DFT results

Crystal  Case  Theory  Remark  Mean Cl-Ta ICOHP for added Cl bonded to 3 Ta [eV]  ICOBI-derived mean bond order of Cl–Ta bonds formed by added Cl having 3 Ta in the first coordination shell
Cl adsorbed on clean Ta(110), coverage 6.5 nm⁻²  in-plane supercell area: 0.92 nm2  r2SCAN+rVV10  from a provisional projection  -2.49  0.34